First-principles data

crystal & space group & case & theory & remark & result \\
\hline
Ga4TeS3 & P3m1 & -2.25% biaxial strain in the (0001) plane, other dimensions held & r²SCAN+D3(BJ) & without LO-TO splitting & highest-frequency Γ mode without LO–TO splitting 357 cm-1 \\
InGa3As4 & Pmm2 & +1% biaxial strain in the (010) plane, other dimensions held & r²SCAN & - & E(ε) − E(0) 2.442 meV/atom; mean in-plane stress σ_∥ (positive = tensile) 1.587 GPa \\